DFT results

BaMg$_3$TiN$_4$ (space group #8), at 600 K by r2SCAN => median phonon mean free path for heat conduction 9.1 nm, thermal-conductivity-weighted median phonon group velocity 3.0 km s⁻¹, median lifetime of the phonons responsible for heat conduction 3.9 ps